free-standing Hf0.5Zr0.5O2 slab (parent phase: monoclinic P21/c, orientation: (001), cation layers: 6), Hf and Zr in alternate planes, with 1 HCl taken up on each face per 27 Å² cell by LDA on r²SCAN+rVV10 geometries (remark: not checked against measurements; sensitive to the arrangement of H) → abs(E_vac(top face) − E_vac(bottom face)) 0.63 eV
free-standing TiO2(110) thin film (rutile, P42/mnm, 4 cation layers), 2×1 cell, with 4 HF taken up on each face per 38 Å² cell by r²SCAN on r²SCAN+rVV10 geometries (remark: not checked against measurements; some molecules are loosely bound and turn easily; sensitive to the arrangement of H) → abs(E_vac(top face) − E_vac(bottom face)) 0.00 eV
free-standing HfO2 slab (parent phase: monoclinic P21/c, orientation: (-111), cation layers: 5), with 3 H2O taken up on each face per 44 Å² cell by r²SCAN+rVV10 (remark: not checked against measurements; sensitive to the arrangement of H) → abs(E_vac(top face) − E_vac(bottom face)) 0.00 eV, ionisation energy change ΔIE from the bare film (bulk band-edge reference, two-face average) -1.20 eV
a free-standing (010) film of 6 cation layers cut from monoclinic (P21/c) ZrO2, with 2 HF taken up on each face per 27 Å² cell by r²SCAN+rVV10 (remark: not checked against measurements; sensitive to the arrangement of H) → abs(E_vac(top face) − E_vac(bottom face)) 0.00 eV, ionisation energy change ΔIE from the bare film (bulk band-edge reference, two-face average) -0.47 eV